compound; space group; theory; mean net atomic charge of Ce from Bader analysis [e]; mean net atomic charge of C from Bader analysis [e]; mean net atomic charge of N from Bader analysis [e]; mean net atomic charge of F from Bader analysis [e]
Ce(CN₂)F; #63; r²SCAN; 2.22; 1.78; -1.59; -0.81